Simulation summary

Formula	Space group	Theory	Result
CuCr2O4	I41/amd, No. 141	r²SCAN+U	noncollinear stabilization energy relative to the most stable collinear configuration 5.7 meV per magnetic atom; frozen-geometry noncollinear (NCL) energy gain 4.2 meV per magnetic atom; E(lowest coplanar or collinear) − E(noncoplanar) 0.0 meV per magnetic atom; energy gain of the lowest magnetic state found (collinear or noncollinear) over the trial's own order 5.7 meV per magnetic atom; spin-spin angle θij of the nearest noncollinear pair 112 deg; net magnetisation per magnetic atom with non-collinear spins allowed 0.79 Bohr magnetons
antiperovskite Mn3CuN	Pm-3m	r2SCAN meta-GGA	noncollinear stabilization energy relative to the most stable collinear configuration 44.8 meV per magnetic atom; frozen-geometry noncollinear (NCL) energy gain 43.1 meV per magnetic atom; E(lowest coplanar or collinear) − E(noncoplanar) 13.5 meV per magnetic atom; energy gain of the lowest magnetic state found (collinear or noncollinear) over the trial's own order 44.8 meV per magnetic atom; spin-spin angle θij of the nearest noncollinear pair 85 deg; net magnetisation per magnetic atom with non-collinear spins allowed 2.10 Bohr magnetons
pyrochlore Ca2Ru2O7	-	r2SCAN meta-GGA	noncollinear stabilization energy relative to the most stable collinear configuration 0.0 meV per magnetic atom; frozen-geometry noncollinear (NCL) energy gain 0.0 meV per magnetic atom; E(lowest coplanar or collinear) − E(noncoplanar) 0.0 meV per magnetic atom; energy gain of the lowest magnetic state found (collinear or noncollinear) over the trial's own order 0.0 meV per magnetic atom; net magnetisation per magnetic atom with non-collinear spins allowed 0.00 Bohr magnetons; net magnetization μ₀M with unconstrained spin directions 0.00 T
MgMo2O4	Fd-3m, No. 227	r²SCAN+U	noncollinear stabilization energy relative to the most stable collinear configuration 0.0 meV per magnetic atom; frozen-geometry noncollinear (NCL) energy gain 3.2 meV per magnetic atom; E(lowest coplanar or collinear) − E(noncoplanar) 0.0 meV per magnetic atom; energy gain of the lowest magnetic state found (collinear or noncollinear) over the trial's own order 0.0 meV per magnetic atom; net magnetisation per magnetic atom with non-collinear spins allowed 0.00 Bohr magnetons; net magnetization μ₀M with unconstrained spin directions 0.00 T
Mn3GaN	Pm-3m	r2SCAN meta-GGA	noncollinear stabilization energy relative to the most stable collinear configuration 44.2 meV per magnetic atom; frozen-geometry noncollinear (NCL) energy gain 56.5 meV per magnetic atom; E(lowest coplanar or collinear) − E(noncoplanar) 0.0 meV per magnetic atom; energy gain of the lowest magnetic state found (collinear or noncollinear) over the trial's own order 72.9 meV per magnetic atom; spin-spin angle θij of the nearest noncollinear pair 120 deg; net magnetisation per magnetic atom with non-collinear spins allowed 0.00 Bohr magnetons
CaFeO3	Pnma	r2SCAN meta-GGA	noncollinear stabilization energy relative to the most stable collinear configuration 0.0 meV per magnetic atom; frozen-geometry noncollinear (NCL) energy gain 0.0 meV per magnetic atom; E(lowest coplanar or collinear) − E(noncoplanar) 0.0 meV per magnetic atom; energy gain of the lowest magnetic state found (collinear or noncollinear) over the trial's own order 0.0 meV per magnetic atom; net magnetisation per magnetic atom with non-collinear spins allowed 3.89 Bohr magnetons; net magnetization μ₀M with unconstrained spin directions 0.86 T